- α-cristobalite SiO2(101) with 4.9 single silanols per nm², surface O atom (bonded to Si, and to Ta of the adsorbate; 0.1 Å above the adsorbate-free surface's top heavy atom) beside the adsorbed product of the step O-H* + Ta(NMe2)5 → O-Ta(NMe2)4* + HNMe2, coverage 0.61 per nm²: r2SCAN+rVV10 (remark: the product may have lower forms) bond length O-Si 1.59 Å, bond length O-Ta (to the adsorbate) 2.02 Å